DFT results

We ran PBEsol on Si: silicon with 3 N added, in charge state −1, structure b379a8 and found that its energy relative to the initial configuration is 0.31 eV. When HfO2: monoclinic HfO2 with 1 Al and 1 H added, and 1 Hf and 2 O removed, structure 96b598 is calculated with PBEsol, the energy relative to the initial configuration is -3.12 eV. We ran PBEsol on Ru: the Ru(0001) surface with 1 C and 3 O added, structure 74fc9d and found that its energy relative to the initial configuration is 0.00 eV. When AlN: AlN with 1 C and 3 O added, and 1 Al and 2 N removed, in charge state −1, structure 728402 is calculated with PBEsol, the energy relative to the initial configuration is -2.61 eV. When SiC: 4H-SiC with 3 N added and 1 C removed, structure b4375c is calculated with DFT-r2SCAN, the energy relative to the initial configuration is -2.04 eV. We ran PBEsol on GaN: GaN with 3 N removed, in charge state +2, structure eaae89 and found that its energy relative to the initial configuration is -0.28 eV. When Al2O3: α-Al2O3 with 1 C and 1 H added, and 1 Al and 2 O removed, in charge state +2, structure 9c46ce is calculated with PBEsol, the energy relative to the initial configuration is -1.17 eV. We ran DFT-r2SCAN on InP: InP with 1 Be, 1 Mg and 2 H added, and 2 In removed, structure 841a49 and found that its energy relative to the initial configuration is -0.55 eV.